First-principles data

Q: What does LDA give for Ga₂ScAlAs₄ (Pc) (2 + 2 superlattice) (remark: doubtful)?
A: The orientationally averaged effective hole mass (harmonic average) is 0.156 m0.

Q: What does PBEsol give for CdHgZn₂Se₂Te₂ (Pc) (2 + 2 superlattice)?
A: The calculated VBM–CBM gap is 0.2 eV.

Q: What does PBEsol give for WMoP₂Sb₂ (Cm)?
A: The ΔEf is -0.1 eV atom⁻¹.

Task: estimate the LDA result for MnCoPtNi (Pmmm).
Answer: net spin moment 1.2 Bohr magnetons per atom